{"formula": "Hf3ZrIn3", "sg": "No. 176", "xc": "MACE-MPA-0 (machine-learned potential)", "volume [Å³/atom]": 22.2}
{"formula": "Cd3Se2Te", "sg": "No. 44", "xc": "bond-order (force field)", "volume [Å³/atom]": 29.5}
{"formula": "Sr3CaGe2O8", "sg": "No. 38", "xc": "MACE-MPA-0 (machine-learned potential)", "volume [Å³/atom]": 13.1}
{"formula": "Y3Ru4Sb", "sg": "C2/m", "xc": "r2SCAN", "volume [Å³/atom]": 18.6}
{"formula": "HfPtSe2Te2", "sg": "No. 8", "xc": "r2SCAN+D3(BJ)", "volume [Å³/atom]": 25.9}
{"formula": "CdPbO3", "sg": "No. 148", "xc": "MACE-MPA-0 (machine-learned potential)", "volume [Å³/atom]": 14.5}
{"formula": "SnSi3Se8", "sg": "No. 5", "xc": "PBEsol", "volume [Å³/atom]": 26.9}
{"formula": "K2Li3Br5", "sg": "No. 12", "xc": "r2SCAN", "volume [Å³/atom]": 27.2}
{"formula": "Cs2AgAuCl5F", "sg": "No. 42", "xc": "SevenNet-l3i5+D3(BJ) (machine-learned potential)", "volume [Å³/atom]": 28.2}
{"formula": "BaMn2Bi2", "sg": "No. 139", "xc": "r2SCAN", "remark": "not the ground state; doubtful: it relaxed to a cell whose proportions differ from the given one's by over 8%", "volume [Å³/atom]": 30.6}
{"formula": "Rb4KH5", "sg": "No. 166", "xc": "r2SCAN", "volume [Å³/atom]": 26.1}
{"formula": "WReSe4", "sg": "No. 59", "xc": "rVV10", "volume [Å³/atom]": 21.3}